First-principles data

1. trigonal Ca<sub>2</sub>In<sub>2</sub>S<sub>5</sub> in P-3m1, +1.6% biaxial strain in the (0001) plane: r2SCAN+D3(BJ) volume 25.3 Å³/atom
2. tetragonal Cs<sub>2</sub>SrMgI<sub>2</sub>Br<sub>4</sub> in I4/mmm: r2SCAN volume 39.5 Å³/atom
3. cubic NbW<sub>2</sub> in Fd-3m: mBEEF volume 16.9 Å³/atom
4. hexagonal Pt<sub>3</sub>Rh in P-6m2: PBEsol volume 14.7 Å³/atom
5. trigonal MgCd<sub>3</sub>Hg<sub>2</sub>Se<sub>6</sub> in P3m1: PBEsol volume 28.1 Å³/atom
6. orthorhombic NbTiSi<sub>4</sub> in Amm2: LAK volume 14.7 Å³/atom
7. WTi5N3 in P3m1: PBEsol volume 12.1 Å³/atom
8. tetragonal Ta<sub>5</sub>Rh in P4/mmm, +1% biaxial strain in the (001) plane: PET-OMat-S (machine-learned potential) volume 17.7 Å³/atom